First-principles data

Crystal	Symmetry	Theory	Harmonic average of the effective mass of holes over crystal directions [m_e]
FrK2NbO4	I-42m	DFT (r2SCAN)	2.897